Computed values

NbTeF₂ [P1̄]
functional: r²SCAN+rVV10
maximum local magnetic moment: 0.62 μB
μ_0M: 0.00 T